DFT results

1. gaseous Li(allyl)⁺, doublet, cation of: (allyl)lithium: ωB97X-D3(BJ) Hirshfeld atomic charge of Li 0.69 e, stockholder (Hirshfeld) charge of the coordinated allyl 0.31 e, integrated spin density on the Li atom (Hirshfeld partitioning) 0.06, Hirshfeld spin population on the allyl ligand 0.94